amorphous Ga-Zn-O with Ga:Zn = 1:5, Zn atom (bonded to 5 O; 3.85 Å from the defect) at an O vacancy with one H 2.6 Å away (charge -1; as H on metal; the missing O was bonded to 1 Ga and 2 Zn; the metals nearest to the vacant site are Zn at 1.4 Å, Zn at 1.5 Å, Zn at 1.8 Å, Ga at 2.5 Å and Zn at 2.9 Å); r2SCAN meta-GGA (remark: not checked against measurements; a learned potential made the glass; it may ionize in a larger cell; metals trap two of the electrons, and in HSE06 such forms are almost never as stable as charge +1; without the cell's charged background, about 0.2 eV higher per unit of positive charge; with the core hole its sign may differ); Zn 1s BE shift (initial state only) vs. mean Zn BE of the defect-free film: -0.12 eV; initial-state contribution to the Zn 1s binding energy shift, referenced to the same atom with no defect present: -0.17 eV